Compound & Case & Functional & Remark & Quadrupole coupling C_Q of ¹¹⁵In [MHz] \\
\hline
amorphous InGaZnO4 cooled from the melt at 270 K/ps & In atom (bonded to 6 O; to 5 O without the defect; 2.87 Å from the defect) at interstitial H (charge -1; as a hydroxyl; nearest metals Ga at 2.5 Å, Zn at 2.6 Å, Zn at 2.7 Å, In at 2.7 Å and Zn at 2.8 Å) & LAK on r²SCAN geometries & such values missed their lab check, which had only other elements; a learned potential made the glass; it may ionize in a larger cell; metals trap two of the electrons, and in HSE06 such forms are almost never as stable as charge +1; includes a lasting rearrangement of the glass & 265 \\